Within r2SCAN+rVV10, Mg_4 cluster on Ru(0001) fully covered with H occupying the fcc hollow sites (energetically best arrangement flat on the substrate) is found to have a shortest Mg-Mg internuclear distance in the cluster of 2.97 Å, a shortest bond length to surface H of 1.96 Å, a Hirshfeld net spin population N↑ − N↓ of the cluster of 0.3 Bohr magnetons and an adhesion energy relative to the free cluster frozen in its supported geometry (positive = bound) of 6.44 eV.
Within r2SCAN+rVV10, a 3-atom Mg cluster on 4H-SiC(0001), with one H on each top Si atom (lowest heaped or upright form) is found to have a shortest Mg-Mg internuclear distance in the cluster of 3.24 Å, a shortest bond length to surface H of 3.44 Å, a net Bader charge of the cluster of 0.09 e, a Hirshfeld net spin population N↑ − N↓ of the cluster of 0.0 Bohr magnetons and an adhesion energy relative to the free cluster frozen in its supported geometry (positive = bound) of 0.23 eV.